rev-vdW-DF2 on r2SCAN+rVV10 geometries run on single S atom on free-standing nanoporous graphene (one hexagon of six C atoms removed, 6 pore-edge atoms substituted by N) (remark: barely checked against measurements) finished: energy of the deepest site relative to adsorption on the pristine sheet = -1.19 eV
r2SCAN+rVV10 run on single Ir atom on suspended single-layer 1T-TiS2 with one V_S in the top face (remark: this method missed its lab check) finished: energy at the top of the pass-through path measured from the adatom state on the pristine monolayer = 1.05 eV
RPBE-D3(0) on r2SCAN+rVV10 geometries run on one Se atom on free-standing monolayer 1H-WS2 with one S vacancy in the upper face (remark: barely checked against measurements) finished: energy of the deepest site relative to adsorption on the pristine sheet = -3.58 eV
rev-vdW-DF2 on r2SCAN+rVV10 geometries run on one Y atom on free-standing monolayer 1H-MoS2 with O substituting both S atoms of one column (remark: the same calculation in r2SCAN+rVV10 missed its lab check) finished: energy of the lowest-energy site referenced to the adatom on the pristine sheet = -1.24 eV